formula & system & method & remark & C–H bond length [Å] & C–O bond length to the adsorbate [Å] \\
\hline
amorphous SiO₂ with 4.1 Si-CH₃ groups/nm² & surface C atom (bonded to 3 H, and to O of the adsorbate; 0.5 Å above the adsorbate-free surface's top heavy atom) beside reacted O2 (turned into CH3O2 (with CH3 from the slab, on Si)), coverage 0.69 per nm² & r2SCAN+rVV10 & one small patch, and a learned potential made the glass; other products may be lower & 1.09 & 1.41 \\